Cl6 K1 Mg1 Pu1 (P-31c, no. 163) was studied in r2SCAN+U, where its volume equals 30 Å3/atom.